Ba₃Pb₂SnS₆ (C2, no. 5) by SCAN (remark: doubtful: it includes the strain energy of another functional's geometry) → formation energy referenced to the C2/m phases of Ba₅SnS₆ and Pb₅SnS₆ 0.979 meV atom⁻¹